Simulation summary

r²SCAN run on ScZn2Ga2(100) surface (I4/mmm), 3.9 Å thick finished: average DOS within approximately ±0.2 eV of the Fermi level = 0.428 states/eV per atom
GGA-PBEsol run on Ta3MoN4(110) surface (P2/m), 10.0 Å thick finished: average nearest-neighbor distance = 2.140 Å, z_max − z_min of the slab's atomic positions = 8.765 Å, minimum interatomic distance = 2.073 Å
GGA-PBEsol run on Au6In (R-3) (remark: doubtful) finished: unit-cell parameter c = 2.861 Å
DD-PBE0 run on AuAsS4 (P-1), Au_S^{×} (site 3 of 4), 36 atoms per supercell finished: theoretical HOMO-LUMO energy gap ΔEHL = 1.119 eV, net μ_spin per cell = 1 μ_B, largest atomic spin magnetic moment = 0.217 μ_B